Computed values

Q: What does r2SCAN give for iron solute at the Σ5 (210)[001] coincidence-site-lattice symmetric tilt boundary in bcc molybdenum (most stable site, one solute atom per 0.89 nm²)?
A: The shortest Fe-Mo distance from the solute is 2.46 angstrom, the Bader charge on the Fe solute atom is -0.47 e, the magnetic moment of the Fe solute (Hirshfeld) is 1.85 Bohr magnetons and the Voronoi cell volume of the Fe solute is 13.0 Å^3.